Simulation summary

Calculations on a (0 0 1)-oriented surface of Be1 F4 K2 (Pnma, No. 62) (K-terminated, with 2 F beneath) with r2SCAN meta-GGA yield a filled surface-state level above Ev of 0.15 eV and an isotropic part of the surface stress tensor (positive for tension) of 0.1 N/m.